DFT results

Crystal & Symmetry & Case & Functional & Remark & Result \\
\hline
GeSn$_4$SiN$_8$ & Pm & - & DFT-PBEsol & - & density 5.533 g/cm³; mean distance to the nearest neighbour 1.892 Å; lattice constant a 8.483 Å; lattice constant b 3.269 Å; lattice constant c 8.525 Å; β of the conventional cell 119.2 ° \\
HfZrSe3Te & Pm & sheet, 1 layer & DFT (LDA) & - & work function 5.1 eV \\
rutile MgF2 & P42/mnm & (100) surface, 4.7 Å film & PBEsol+D3 & - & electron affinity 2.8 eV \\
chalcopyrite CuBS$_2$(110) slab & - & 7.1 Å film & DFT (LDA) & - & ionization potential 5.5 eV \\
TaTiC$_2$(10$\bar{1}$0) slab & R$\bar{3}$m & 4.5 Å film & DFT-PBE & - & density of states within about 0.2 eV of the Fermi level 0.705 states/eV per atom \\
MoWTaP$_3$(010) slab & Amm2 & 8.1 Å film & DFT-PBEsol & - & work function 4.5 eV \\
Ta2O5 & Cmmm & W substituting for Ta, 1 in 8 & DFT-r2SCAN & doubtful: it includes the strain energy of another functional's geometry & substitution energy 3.6 eV \\
TiSi$_2$ (titanium disilicide) & - & (001) surface slab, about 9 Å thick & DFT-PBE & - & density of states within about 0.2 eV of the Fermi level 0.806 states/eV per atom \\
KCsAs$_2$F$_{12}$ & P$\bar{1}$ & silicon-on-arsenic substitution ($\mathrm{Si_{As}}$), 25% Si & DFT-r2SCAN & - & theoretical widest gap near the Fermi level 6.025 eV; theoretical gap between filled and empty levels 0.235 eV \\
lithium niobite (LiNbO$_2$) & - & neutral vacancy on the niobium sublattice ($\mathrm{V_{Nb}}$), 32-atom cell, from the pure elements & DFT-r2SCAN & - & formation energy 3.9 eV \\
Al$_4$NiCo$_2$Ir & P4/mmm & iron-on-nickel substitution ($\mathrm{Fe_{Ni}}$), 1 in 4 & DFT-PBEsol & - & density of states within about 0.4 eV of the Fermi level 0.414 states/eV per atom; spin polarisation near the Fermi level 8.50 %; largest spin moment on one atom 0.609 μB \\
ordered In$_{0.5}$Ga$_{0.5}$Sb(11$\bar{2}$0) slab & P3m1 & 6.7 Å film & WC & doubtful: it includes the strain energy of another functional's geometry & surface energy 0.4 J/m² \\
W$_3$Ti(010) slab & Cmmm & 4.5 Å film & PET-OMAD-S (machine-learned potential) & - & surface energy 2.9 J/m² \\
InTe (indium monotelluride) & P6$_3$/mmc & - & DFT-PBE & - & density of states within about 0.2 eV of the Fermi level 0.361 states/eV per atom \\
Re$_2$Ti & P6$_3$/mmc & - & AM05 & - & density of states within about 0.4 eV of the Fermi level 1.115 states/eV per atom \\
Sc$_3$Lu$_2$N$_5$(010) slab & Immm & 6.9 Å film & DFT-PBE & - & mean distance to the nearest neighbour 2.236 Å; distance between the film's outermost nuclei 4.540 Å; shortest distance between two atoms 2.213 Å \\